compound; symmetry; system; theory; remark; result
cubic perovskite caesium calcium chloride; -; -3% biaxial strain parallel to (110); r2SCAN+rVV10; -; lowest q = 0 optical phonon frequency ν_opt (minus sign if imaginary) 48.20 cm^-1
Ca2AlTaO6; P4/mmm; -; MACE-MPA-0 (machine-learned potential); -; lowest q = 0 optical phonon frequency ν_opt (minus sign if imaginary) 14.11 cm^-1
tetragonal Be2RuPt; #123; -; CHGNet 0.3.0 (machine-learned potential); -; lowest q = 0 optical phonon frequency ν_opt (minus sign if imaginary) 58.02 cm^-1
CuPt-ordered In0.5Ga0.5P; #160; (0001) biaxial strain, ε_∥ = +2%, ε_⊥ = 0; LDA; -; lowest q = 0 optical phonon frequency ν_opt (minus sign if imaginary) 65.13 cm^-1
rhombohedral ordered AlSe0.5S0.5; #160; -; PET-MAD-S 1.6+D3(BJ) (machine-learned potential); -; lowest q = 0 optical phonon frequency ν_opt (minus sign if imaginary) 82.02 cm^-1
monoclinic Ti2InCN2; #8; -; PET-OMat-S (machine-learned potential); -; lowest q = 0 optical phonon frequency ν_opt (minus sign if imaginary) 100.4 cm^-1
SrCa2F6; I4/mmm; -1% biaxial strain in the (001) plane; r2SCAN+D3(BJ); -; "lowest q = 0 optical phonon frequency ν_opt (minus sign if imaginary) 109.3 cm^-1; ε_∞ (isotropic average) 2.200; n_avg (long-wavelength limit, mean over directions) 1.483; optical birefringence (extraordinary minus ordinary) 0.007"
trigonal VMoN2; #164; -; PET-OMat-S (machine-learned potential); -; lowest q = 0 optical phonon frequency ν_opt (minus sign if imaginary) 199.2 cm^-1
L12 TiPd3; #221; -; PBEsol; -; lowest q = 0 optical phonon frequency ν_opt (minus sign if imaginary) 143.9 cm^-1
PbSi3; P-4m2; on the lattice of SnSi3; PET-OMAD-S (machine-learned potential); -; lowest q = 0 optical phonon frequency ν_opt (minus sign if imaginary) 56.90 cm^-1
trigonal CaZnO2; #156; -; rigid-ion Morse (force field); -; lowest q = 0 optical phonon frequency ν_opt (minus sign if imaginary) 84.05 cm^-1
rhombohedral BePbAs2; #160; -; LDA; doubtful; lowest q = 0 optical phonon frequency ν_opt (minus sign if imaginary) 40.01 cm^-1